Computed values

With PBEsol on HSE06 geometries, we obtain for a vacant N site complexed with As substituting for N in wurtzite GaN (charge 0, spin 1/2, about Cs symmetry, nucleus: Ga with 2 N at 1.96 to 1.97 Å, 1 As at 2.31 Å and 1 Ga at 2.61 Å, 3.15 Å from the atom with the most spin) a ⁶⁹Ga nuclear quadrupole coupling eQV_zz/h of 13.8 MHz and a Voronoi spin population of the atom of 0.133 electrons.